DFT results

| compound | case | functional | remark | result |
|---|---|---|---|---|
| a-Si-Ca-Y-O (cation ratio Si:Ca:Y = 72:17:11) | - | r2SCAN+rVV10 | a learned potential made the glass | mean Born charge (Ca) 2.35 e; mean Born charge (O) -1.73 e; mean Born charge (Si) 3.18 e; mean Born charge (Y) 3.49 e |
| amorphous SiO2 | Sn on Si's site | HSE06 hybrid DFT | this method missed its lab check; a learned potential made the glass; HSE06 spreads holes too much in silica | standard deviation over sites of the vertical level above valence band (charge +1 to 0) 0.45 eV; standard deviation over sites of the vertical level above valence band (charge 0 to -1) 0.11 eV; standard deviation over sites of the vertical level above valence band (charge -1 to 0) 0.22 eV; standard deviation over sites of the vertical level above valence band (charge -2 to -1) 0.39 eV |